DFT results

| Compound | Space group | Case | Method | Remark | Result |
|---|---|---|---|---|---|
| orthorhombic Ba₃Si₄Te(100) | Pnma | - | DFT-r2SCAN | - | ionization energy 3.10 eV |
| tetragonal AgFSeSr | P4/nmm | - | r²SCAN+rVV10 | - | density 6.16 g/cm³; energy above competing phases -35 meV/atom; cohesive energy 4.46 eV/atom |
| orthorhombic CoGe₂Sm(150) | Cmcm | - | DFT-r2SCAN | - | surface energy 1.00 J/m2 |
| tetragonal In₄SSe₅ | I-4m2 | point defect Agᵢ | r²SCAN+rVV10 | may include the filling of a band | binding energy of one added Ag atom 0.46 eV |
| stannite-type Cu₂HgSnTe₄ | - | - | r²SCAN+rVV10 | - | net moment 0.00 μB/atom |
| CoNi4Cu11 | R-3m | - | DFT-r2SCAN | the magnetic order is undecided | net moment 0.28 μB/atom |
| trigonal CsIr₁₇Nb₂ | P-3m1 | face: (0 0 1) | DFT-r2SCAN | - | share of the equilibrium shape on {0001} 77 % |
| monoclinic FGaNaO₄P | C2/c | - | DFT-r2SCAN | - | bulk modulus 108 GPa |
| Ba23Sr6CuO30 | P1 | - | PBE0 | - | volume 20.1 Å³/atom |
| hexagonal N₃ZnZr₄(10-12) | P6₃/mmc | - | DFT-r2SCAN | - | work function 3.01 eV |
| Sr2C3 | C2/m | - | DFT-HSE06 | - | calculated band gap 1.61 eV |
| In34WN36 | P3 | interstitial Cu | DFT-r2SCAN | may include the filling of a band | binding energy of one added Cu atom 0.41 eV |